Simulation summary

According to HSE, the $\mathrm{Lu_{Hf}}$–$\mathrm{In_{Hf}}$ complex in baddeleyite-type HfO$_2$ (charge -1, spin 1/2, about C1 symmetry, nucleus: O with 2 Hf at 2.00 to 2.09 Å and 1 Lu at 2.15 Å, 2.83 Å from the atom with the most spin) (remark: this charge is never the stable one) has an a$_{iso}$(¹⁷O) of -4.57 MHz, an A$_{dip}$(¹⁷O) (A∥ = A$_{iso}$ + 2A_dip) of -4.03 MHz, an electric quadrupole interaction constant eQV_zz/h of O-17 of 1.00 MHz, a η of 0.18, an atomic spin population (Voronoi partitioning) of 0.021 electrons and a net s-electron spin within the atom's projector augmented-wave sphere of 0.001 electrons.
According to HSE, a $\mathrm{Pt_{Al}}$ center in alpha-Al$_2$O$_3$ (space group R-3c) (charge -2, spin 1/2, about C1 symmetry, nucleus: O with 3 Al at 1.79 to 1.88 Å and 1 Pt at 2.12 Å, 2.12 Å from the atom with the most spin) (remark: this charge is never the stable one) has an a$_{iso}$(¹⁷O) of -53.8 MHz, an A$_{dip}$(¹⁷O) (A∥ = A$_{iso}$ + 2A_dip) of -14.8 MHz, an electric quadrupole interaction constant eQV_zz/h of O-17 of 1.60 MHz, a η of 0.06, an atomic spin population (Voronoi partitioning) of 0.082 electrons and a net s-electron spin within the atom's projector augmented-wave sphere of 0.006 electrons.